Compound, Space group, System, Method, Remark, Result, experiment
InSnO₂, "R3̄m, No. 166", -, PBEsol, -, average DOS within approximately ±0.2 eV of the Fermi level 0.127 states/eV per atom; GH 42.45 GPa; aggregate Young's modulus Y (VRH) 113.6 GPa; C11 175.0 GPa; C12 87.33 GPa; C13 64.04 GPa, -
Ba2SnO4, Pbam, -, PBEsol, -, static dielectric constant κ 15.8, -
Be₂Zn₃CdSe₂Te₄, "C2, No. 5", uniaxial [100] strain of -2%, r2SCAN, -, softest optical mode frequency at q = 0 (negative if unstable) 45.77 cm^-1, -
ZnAl₂GeN₄, "Pm, No. 6", constrained to the ZnAl₂SnN₄ lattice, HSE06, without LO-TO splitting, highest phonon wavenumber at q = 0 (without LO–TO splitting) 770 cm^-1, -
K₃Na₃Sb₂AsH₃, "R3, No. 146", -, PET-OMAD-S (machine-learned potential), -, isotropic aggregate VS 1.662 km/s; Debye temperature from elastic constants 185.0 K, -
SnPtS₄, "Imma, No. 74", -, r2SCAN, -, ρ 5.495 g/cm3; average nearest-neighbor distance 2.426 Å; a-axis lattice constant 7.147 Å; length of lattice vector b 7.355 Å; lattice parameter c 10.16 Å; average nearest-neighbor distance at the 3-coordinate S site 2.484 Å, -
HfTaCSb, "P6̄m2, No. 187", -, r2SCAN+D3(BJ)-ATM+SOC, -, average DOS within approximately ±0.2 eV of the Fermi level 0.328 states/eV per atom, -
W₃Zn₂CdIn₆, "Fmmm, No. 69", -, r2SCAN+SOC, -, calculated band gap 0.00 eV, -
GaGePb, "R3̄m, No. 166", -, r2SCAN+SOC, -, average DOS within approximately ±0.2 eV of the Fermi level 0.307 states/eV per atom, -
Si₂Se₃S, "P2₁, No. 4", -, HSE06+D3, -, mean bond length at the S site for 2-fold coordination 2.135 Å; mean bond length at the Se site for 2-fold coordination 2.275 Å, -
AlPt, P4/mmm, -, r2SCAN-L, -, average DOS within approximately ±0.2 eV of the Fermi level 0.331 states/eV per atom, -
K3ZnF6, P-1, -3% biaxial strain in the (001) plane, PET-MAD-S 1.6 (machine-learned potential), -, average volume per atom 15.9 Å³ per atom, -
SrGdO₄, "Cm, No. 8", -, HSE06, -, Debye temperature from elastic constants 280.7 K, -
Li₂CaI₄, "C2/m, No. 12", -, r2SCAN, -, "softest optical mode frequency at q = 0 (negative if unstable) 33.27 cm^-1; relative permittivity εr (electronic contribution, averaged over directions) 3.248; zero-frequency electronic refractive index (directional average) 1.802", -
C15 NbCr₂, "Fd3̄m, No. 227", uniaxial [110] strain of +2.4%, HSE06, doubtful: this method may have relaxed the cell to another structure than the given one, softest optical mode frequency at q = 0 (negative if unstable) 187.6 cm^-1, -
BaSiF₆, "Fm3̄m, No. 225", -, PBEsol, -, Hill-averaged Poisson ratio 0.342, -
BeZnB, "F4̄3m, No. 216", -, LDA, -, calculated band gap 0.00 eV, -
GeBiO₂I, "I4mm, No. 107", -, rMGGAC, -, calculated direct band gap 3.004 eV, -
ZnNbF₆, "P312, No. 149", -, SevenNet-l3i5 (machine-learned potential), without LO-TO splitting, highest phonon wavenumber at q = 0 (without LO–TO splitting) 571 cm^-1, -
LuAlO₃, "Imma, No. 74", -, HSE06, -, average volume per atom 9.9 Å³ per atom, -
SrNiAuCd, R3m, on the lattice of SrNiAuZn, HSE06, -, softest optical mode frequency at q = 0 (negative if unstable) 78.15 cm^-1, -
alpha-AgAlO₂, -, "under biaxial strain of +2.4% in the (101̄0) plane, other dimensions fixed", r2SCAN, -, "softest optical mode frequency at q = 0 (negative if unstable) 99.32 cm^-1; relative permittivity εr (electronic contribution, averaged over directions) 5.366; zero-frequency electronic refractive index (directional average) 2.316", -
TiInSi, "Cmcm, No. 63", -, PBEsol, -, formation enthalpy -0.32 eV/atom, -
seifertite (SiO2), Pbcn, -, PBEsol, -, "softest optical mode frequency at q = 0 (negative if unstable) 342.7 cm^-1; relative permittivity εr (electronic contribution, averaged over directions) 3.553; zero-frequency electronic refractive index (directional average) 1.885", "SiO2 (amorphous, fused silica): refractive index = 1.45 (visible); SiO2 (phase not stated): electronic permittivity = 2.3 (square of refractive index)"
Ba₂LaTaSe₆, "R3̄, No. 148", -, r2SCAN+D3(BJ), -, average volume per atom 30.3 Å³ per atom, -
Zn₂Cd₄SeTe₅, "P3m1, No. 156", (0001) in-plane biaxial strain of +1.5%, HSE06, -, calculated band gap 1.37 eV, -
Cs₃NaAu₄, "Pm3̄m, No. 221", -, PET-MAD-S 1.6 (machine-learned potential), -, average volume per atom 41.9 Å³ per atom, -
Ca₂LaNbO₆, "I4/m, No. 87", -, WC, -, me* 0.91 m_e, -
Ti₂SSe₃, "P3̄m1, No. 164", -, r2SCAN+rVV10, -, softest optical mode frequency at q = 0 (negative if unstable) 42.41 cm^-1, -
Lu₂PdAl₆, "P3̄m1, No. 164", -, PBEsol, -, bulk elastic modulus 93 GPa, -
AgAsS, "Pnma, No. 62", -, PBEsol, -, a-axis lattice constant 11.86 Å; length of lattice vector b 3.885 Å; lattice parameter c 5.913 Å; ρ 5.239 g/cm3; average nearest-neighbor distance 2.324 Å, -
Zr2ScFe3Pt6, C2/m, -, LDA, -, calculated band gap 0.00 eV, -